Calculated properties

| Formula | Case | Functional | Remark | Result |
|---|---|---|---|---|
| clean Cu(111) | reaction C2H5S* → C2H4 + SH* at a full inhibitor layer of ethanethiol (bound by EtSH → C2H5S* + ½ H2; 6.1 per nm²), slab cell with a surface area of 1.48 nm² | rev-vdW-DF2//r²SCAN+rVV10 | r2SCAN+rVV10 missed its lab check on layers' densities and losses; a lower path may exist | activation barrier 1.64 eV |
| amorphous HfO2 with 6.7×10¹⁴ OH/cm² | trimethylindium adsorbed on a full inhibitor layer of aniline (bound by aniline + OH* → C6H6N* + H2O; 4.2 per nm²), slab cell with a surface area of 1.19 nm² | ωB97M-V//r²SCAN+rVV10 | not checked against measurements; one patch of a glass that a learned potential made | molecular adsorption energy (negative if bound) -0.72 eV |
| Ru(0001), with a full layer of H in fcc hollows | reaction Hf(NMe2)4 → Hf(NMe2)3* + NMe2* (Hf(NMe2)4 = tetrakis(dimethylamido)hafnium), 1.01 nm² cell | rev-vdW-DF2//r²SCAN+rVV10 | not checked against measurements | reaction energy (from the separated reactants to the adsorbed products) -0.41 eV |
| bare W(110) | H2 adsorbed on a full inhibitor layer of HCOOH (bound by HCOOH → CHO2* + ½ H2; 7.4 per nm²), 1.48 nm² cell, gas at 10 Pa | transition-state theory on rev-vdW-DF2//r²SCAN+rVV10 | r2SCAN+rVV10 missed its lab check on layers' densities and losses | log10 of the equilibrium fractional coverage by the intact molecule, ignoring reactions (250 °C) -8.0 |
| clean TiN(100) surface | Mo(CO)6 adsorbed on a full inhibitor layer of trichloro(propyl)silane (bound by Si(nPr)Cl3 → SiC3H7Cl2* + Cl*; 1.7 per nm²), slab cell with a surface area of 1.78 nm² | transition-state theory on optB88-vdW//r²SCAN+rVV10 | not checked against measurements; with estimated vibrations | Arrhenius activation energy of molecular desorption (250 °C) 1.15 eV; log10 of the rate constant of molecular desorption in s⁻¹ (150 °C) 5.2; log10 of the rate constant of molecular desorption in s⁻¹ (250 °C) 7.8; log10 of the rate constant of molecular desorption in s⁻¹ (350 °C) 9.6 |
| bare Mo(110) | MoO2Cl2 adsorbed on a full inhibitor layer of tris(dimethylamino)(methyl)silane (bound by SiMe(NMe2)3 → SiC5H15N2* + C2H6N*; 1.3 per nm²), less one molecule per cell,, 1.54 nm² cell | transition-state theory on rev-vdW-DF2//r²SCAN+rVV10 | not checked against measurements; with estimated vibrations | Arrhenius activation energy of molecular desorption (400 °C) 4.75 eV; log10 of the rate constant of molecular desorption in s⁻¹ (250 °C) -27.6; log10 of the rate constant of molecular desorption in s⁻¹ (400 °C) -17.4; log10 of the rate constant of molecular desorption in s⁻¹ (550 °C) -10.9 |
| amorphous SiO2 with 4.1×10¹⁴ OH/cm² | dicarbonyl(cyclopentadienyl)cobalt adsorbed on a full inhibitor layer of (dimethylamino)trimethylsilane (bound by SiMe3(NMe2) + H* → SiC3H9* + C2H7N; 2.8 per nm²), less one molecule per cell,, 1.45 nm² slab cell, gas phase at 10 Pa | transition-state theory on ωB97M-V//r²SCAN+rVV10 | not checked against measurements; one patch of a glass that a learned potential made; the slab has a lower form; with estimated vibrations | log10 of the equilibrium fractional coverage by the intact molecule, ignoring reactions (250 °C) -7.4 |
| amorphous WO3 with 4.1 OH per nm² (a model of tungsten's native oxide) | reaction O-H* + MoO2Cl2 → O-MoO2Cl* + HCl at a full inhibitor layer of trimethoxy(propyl)silane (bound by Si(nPr)(OMe)3 + H* → SiC5H13O2* + CH4O; 2.0 per nm²), less one molecule per cell,, 1.46 nm² cell, gas at 10 Pa | transition-state theory on optB88-vdW//r²SCAN+rVV10 | not checked against measurements; from a constrained structure, not a true saddle; one patch of a glass that a learned potential made; the separated products may be too high; with estimated vibrations | log10 of the net rate per site in s⁻¹, ignoring competing reactions (250 °C) 3.7; log10 of the net rate per site in s⁻¹, ignoring competing reactions (400 °C) 2.8; log10 of the net rate per site in s⁻¹, ignoring competing reactions (550 °C) 2.2 |
| β-Si3N4(0001) with 6.0 OH and 6.0 NH per nm², carrying the product of O-H* + Ru(EtCp)(dmpd) → O-Ru(EtCp)* + Hdmpd | reaction Ru(EtCp)* + H2 → RuH* + EtCpH, slab cell with a surface area of 1.50 nm² | ωB97M-V//r²SCAN+rVV10 | not checked against measurements; the reference surface relaxed to a lower form; the slab has a lower form | reaction energy (from the separated reactants to the adsorbed products) 0.31 eV |
| clean Pt(111) | reaction Ru(EtCp)(NC4H4) → Ru(EtCp)* + NC4H4* (Ru(EtCp)(NC4H4) = (ethylcyclopentadienyl)(pyrrolyl)ruthenium), slab cell with a surface area of 1.07 nm² | optB88-vdW//r²SCAN+rVV10 | r2SCAN+rVV10 missed its lab check on barriers; a lower, reacted state exists; its electronic state is in doubt | activation barrier (from the adsorbed state) 0.66 eV |